crystal; case; functional; remark; result
amorphous indium gallium zinc oxide with an atomic ratio of In:Ga:Zn = 3:1:1; "Ga atom (neighbours O at 1.88, 1.96, 1.96 and 2.01 Å; H at 1.66 Å; nearest metal In at 2.95 Å; 1.66 Å from the defect) at an O vacancy holding one H (charge -1; as H on metal; the missing O was bonded to 3 In and 1 Ga; nearest metals Ga at 1.4 Å, In at 2.0 Å, In at 2.5 Å, In at 3.6 Å and Ga at 3.9 Å)"; DFT (r2SCAN); "not checked against measurements; a learned potential made the glass; metals trap two of the electrons, and in HSE06 such forms are almost never as stable as charge +1; without the cell's charged background, about 0.2 eV higher per unit of positive charge; with the core hole its sign may differ"; "initial-state Ga 1s binding-energy shift (relative to its element's mean in the defect-free film) 0.07 eV; initial-state Ga 1s binding-energy shift (relative to the same atom without the defect) -0.02 eV"
NH2-terminated α-cristobalite SiO2(101) (4.9 NH2/nm²); "Cl atom (in Cl3Hf; bonded to Hf; one of 3 alike) of the adsorbed product of the step N-H* + HfCl4 → N-HfCl3* + HCl, coverage 0.61 × 10¹⁴ cm⁻²"; r²SCAN ΔSCF on r²SCAN+rVV10 geometries; "its lab check passed, but had no case like this; one of several forms of this termination; the surface is metastable, as it has a lower form; the product may have lower forms"; core-level Cl 2p3/2 binding energy (from the vacuum level of the adsorbate-free surface, calibrated to one measured line) 202.44 eV
baddeleyite-type HfO2; H interstitial defect, lowest formation energy configuration for each q; DD-r²SCAN; not checked against measurements; "lowest principal value of the elastic dipole (positive if it expands the crystal) (charge -1, Fermi level at the valence band top) -1.7 eV; middle principal value of the elastic dipole (positive if it expands the crystal) (charge -1, Fermi level at the valence band top) 3.6 eV; highest principal value of the elastic dipole (positive if it expands the crystal) (charge -1, Fermi level at the valence band top) 9.7 eV"
interfacial Pd in the Cu(111)/Si3N4(0001) coincidence interface (beta polymorph of Si3N4); 0.50 nm² of interface per solute atom, surface cell ratio 9:1, relative rotation 0°, residual Si3N4 strain -0.3% / -0.3%; DFT (r2SCAN); "not checked against measurements; an idealized interface, with no sites tried inside the Si3N4; the conductor would break within itself first; the fracture surfaces are metastable; includes a transfer of charge that parted faces wouldn't have"; free-surface segregation energy from a substitutional site in bulk Cu (negative if bound) (solute on the Si3N4 fracture surface) 0.42 eV
Mo adatom on Si-terminated tetragonal MoSi2(112) at an initial O coverage of 12.1 nm⁻²; periodic surface cell of 1.24 square nanometres; rev-vdW-DF2; "the surface itself rearranges; the layer rearranges into a higher form than its reference, and a lower one may exist; an adsorbed atom has sunk below the surface; the layer has a lower arrangement that the search missed; may include a further rebuilding of the surface"; "net Bader charge on the adsorbate 0.58 e; work function change on adsorption -0.02 eV; highest harmonic wavenumber of the adsorbate 253 cm-1"
m-ZrO2; Os-for-Zr substitution, total magnetization (μB): 2 for q = +2, 3 for q = +1; HISS; "a lower electronic state was found; the carrier changes its orbital on the way; from an extrapolated curve; such barriers missed their lab check, and real ones can be far lower"; classical capture barrier from the configuration-coordinate curves (electron capture at charge +2) 1.81 eV
an interstitial O2 molecule in amorphous In-Ga-Zn oxide (In:Ga:Zn = 1:3:2); -; DD-PBE0; "a learned potential made the glass; not checked against measurements, and a related check on crystals missed"; standard deviation over sites beside voids of the effective correlation energy U 0.46 eV
Al-doped Σ9 (221)[1-10] symmetric tilt grain boundary in bcc Mo; solute coverage of one atom per 0.89 nm²; DFT (PBEsol); the same calculation in r2SCAN missed its lab check; segregation energy from a substitutional site in bulk Mo (negative if bound) (most stable site) -0.43 eV